DFT results

ZnInGaO4 in R3m, F at an interstitial site, ordered model, charge -1, no free-carrier scattering, 1e20 defects/cm³, averaged over directions by r2SCAN + T-matrix and Boltzmann transport (remark: this method missed its lab check on dopants that give free carriers; the defect's scattering is probably a little low; the real, disordered material conducts heat much less well; probably a little high, from the phonon mesh) → lattice thermal conductivity reduction at 300 K 15 %, excess thermal resistivity at 300 K 7.4 m K/kW
amorphous SiO2 with 4.1 OH per nm², reaction O-H* + AlEt3 → O-AlEt2* + C2H6 (AlEt3 = triethylaluminium) at a full inhibitor layer of (dimethylamino)trimethylsilane (bound by SiMe3(NMe2) + H* → SiC3H9* + C2H7N; 2.8 per nm²), 1.45 nm² cell, gas at 10 Pa by transition-state theory on r2SCAN+rVV10 (remark: not checked against measurements; one patch of a glass that a learned potential made; the slab has a lower form; with estimated vibrations) → E_a(from adsorbed state, 250 °C) in the Arrhenius rate law 1.56 eV, log₁₀ of the Arrhenius prefactor for the surface reaction starting from the adsorbed state, in s⁻¹, at 250 °C 9.9, log k (base 10, k in s⁻¹) for the surface reaction from the adsorbed state at 250 °C -5.1, log10 of the reverse rate constant in s⁻¹ at 250 °C -18.6, log10 of the reaction probability per surface collision at 250 °C -17.0
bare (0001) face of ruthenium, reaction SiH3(NiPr2) → SiH2(NiPr2)* + H* (SiH3(NiPr2) = (diisopropylamino)silane), 1.01 nm² cell by rev-vdW-DF2//r2SCAN+rVV10 (remark: not checked against measurements; other bonds change too) → energy of the adsorbed products relative to the separated reactants -3.67 eV